Computed values

With r2SCAN meta-GGA, we obtain for orthorhombic Be4BP(0 0 1) surface (Pnma, no. 62) a work function of 3.69 eV.

With r2SCAN meta-GGA, we obtain for cubic ZrRuSe(1 1 0) surface (F-43m, no. 216) a work function of 3.58 eV.

Calculations on rhombohedral Zr3O(2-1-13) surface (R-3, no. 148) with r2SCAN meta-GGA yield a work function of 3.56 eV.

Calculations on orthorhombic FeNi2Ge3(1 2 0) surface (Pnma, no. 62) with DFT (PBEsol) yield a work function of 4.66 eV.

With r2SCAN meta-GGA, we obtain for L21 Fe2MnSi(1 1 0) surface a work function of 4.71 eV.

Calculations on the (130) surface of TiW2CoB3 (Cmcm) (no spin) with r2SCAN meta-GGA yield a work function of 4.75 eV.

With r2SCAN meta-GGA, we obtain for monoclinic Mn5PdPt4(1 0 0) surface (C2/m, no. 12) a work function of 4.36 eV.

With r2SCAN meta-GGA, we obtain for monoclinic SiB5C(1 1 1) surface (C2/m, no. 12) a work function of 5.37 eV.

When the (111) surface of Fe (Im-3m) is measured, the work function is 4.81 eV (bcc, single crystal, (111) face, photoemission). With r2SCAN meta-GGA, we obtain for bcc Fe(1 1 1) surface a work function of 3.77 eV.

Calculations on the (121) surface of Mn4Ni (I4/m) with r2SCAN meta-GGA yield a work function of 4.40 eV.

Calculations on the (100) surface of Y2SbTe2 (Ibam) with r2SCAN meta-GGA yield a work function of 4.65 eV.

Calculations on the (103) surface of BaTi2Sb2 (I4/mmm) with r2SCAN meta-GGA yield a work function of 3.38 eV.

With r2SCAN meta-GGA, we obtain for the (100) surface of L10 MnGa (P4/mmm) a work function of 3.99 eV.

With DFT (PBEsol), we obtain for orthorhombic CoZn(2 1 0) surface (Pnma, no. 62) a work function of 4.69 eV.

Calculations on the (110) surface of NaBa2IrO6 (Fm-3m) with r2SCAN meta-GGA yield a work function of 4.79 eV.

With r2SCAN meta-GGA, we obtain for tetragonal Co4Rh(1 0 1) surface (I4/m, no. 87) a work function of 4.45 eV.